Task: estimate the r2SCAN result for Ag3Sr6Zn (space group P2_1/m, No. 11).
Answer: Zn-site Vzz -0.84 ×10²¹ V/m², asymmetry parameter of the electric field gradient at Zn 0.27, abs(CQ) for Zn 2.49 MHz and position of the highest-frequency peak in the zinc NQR spectrum 0.736 MHz

Q: What does r2SCAN give for ordered Sc2Mg0.5Zn0.5 (space group P4/mmm, No. 123)?
A: The elastic stiffness C11 is 105 GPa, the elastic stiffness C12 is 23.4 GPa, the elastic stiffness C13 is 49.3 GPa, the elastic stiffness C33 is 73.3 GPa, the elastic stiffness C44 is 61.2 GPa and the elastic stiffness C66 is 34.4 GPa.

Q: What does r2SCAN give for filled skutterudite Fe4P12Yb?
A: The L* value is 73, the a* value is -2, the yellowness (b*) is -1 and the C* (CIELAB color) is 2.

Q: What does r2SCAN+rVV10 give for Cs2PoSe2V (space group C2/m, No. 12)?
A: The V spin moment magnitude (with SOC) is 0.58 μB.

Q: What does r2SCAN give for D03 Mg3Nd?
A: The bulk modulus is 41 GPa.

Q: What does r2SCAN give for Ba2LaO6Ru (space group C2/m, No. 12)?
A: The density of states effective mass for electrons is 1.8 m_0, the conduction band effective density of states Nc at 300 K is 6.1e+19 per cm³, the energy of the next same-spin conduction band above the lowest conduction band is 0.41 eV, the hole mass is 2.8 m_0, the DOS effective mass m*_DOS (holes) is 3.4 m_0 and the valence band effective density of states Nv at 300 K is 1.6e+20 per cm³.

Task: estimate the r2SCAN+rVV10 result for BrSSrTl (space group R3m, No. 160).
Answer: me* 1.60 m_0

Task: estimate the r2SCAN result for Pt3Te2 (space group C2/c, No. 15).
Answer: average atomic basin volume of platinum from Bader analysis 19.2 Å^3 and average atomic basin volume of tellurium from Bader analysis 21.3 Å^3

Task: estimate the r2SCAN result for In3Pt2 (space group P-3m1, No. 164).
Answer: DOS at the Fermi level (SOC included) 0.20 per eV per atom

Task: estimate the r2SCAN result for AlCuY2 (space group P4/mmm, No. 123).
Answer: Y-site Vzz -0.86 ×10²¹ V/m², asymmetry parameter of the electric field gradient at Y 0.00, Cu-site Vzz 0.34 ×10²¹ V/m², asymmetry parameter of the electric field gradient at Cu 0.00, abs(CQ) for Cu 1.81 MHz and position of the highest-frequency peak in the copper NQR spectrum 0.907 MHz

Task: estimate the r2SCAN result for Nb14PtRu (space group Cmmm, No. 65).
Answer: Drude plasma energy ħΩ_p 5.22 eV, r.m.s. Fermi speed 4.71 ×10⁵ m/s, ρ·λ 9.30 ×10⁻¹⁶ Ω m², minimum unscreened plasma frequency 4.51 eV, maximum plasma frequency 6.10 eV and figure of merit ρλ along the optimal transport axis 7.04 ×10⁻¹⁶ Ω m²

Task: estimate the r2SCAN result for AgLa3Pt8 (space group R3m, No. 160).
Answer: DOS at the Fermi level (SOC included) 0.58 per eV per atom

Q: What does r2SCAN give for Al4Au3InLa2 (space group P-4m2, No. 115) (remark: metallic, and in good metals electrons carry most of the heat)?
A: The B/G is 2.03, the longitudinal sound velocity is 4.31 km s⁻¹, the S-wave velocity VS is 2.35 km s⁻¹, the average sound speed v_avg is 2.62 km s⁻¹, the θD is 282 K and the minimum lattice contribution to the thermal conductivity is 0.65 W/m·K.

Q: What does r2SCAN give for Ga2Ir2RhSnY3 (space group Amm2, No. 38)?
A: The real part of the relative permittivity at 633 nm is 0.11 and the Im(ε) at 633 nm is 13.

Q: What does r2SCAN give for the 121Sb Mössbauer spectrum of FeSbF4 (space group C2/m)?
A: The Sb IS vs. InSb is -6.43 mm/s, the e²qQ for Sb is 21.81 mm/s, the Sb-site Vzz is -49.7 ×10²¹ V/m² and the asymmetry parameter of the electric field gradient at Sb is 0.46.

Q: What does r2SCAN give for CuIn2Ni3Zr2 (space group P3m1, No. 156)?
A: The elastic stiffness C11 is 232 GPa, the elastic stiffness C12 is 113 GPa, the elastic stiffness C13 is 93.7 GPa, the elastic stiffness C33 is 223 GPa, the elastic stiffness C44 is 50.6 GPa and the elastic stiffness C14 is 3.3 GPa.